PBE0-D3(BJ) predicts that the gas-phase reaction SeHCl → SeH + Cl has a length of the Se-Cl bond to the dissociating ligand before dissociation of 2.159 Å, a summed Wiberg-Mayer bond order to the departing ligand of 0.96, a relaxed force constant of the bond that breaks of 267 N/m, a sum of Bader atomic charges over the leaving ligand in the reactant of -0.34 e and a De to unrelaxed fragments of 270 kJ/mol.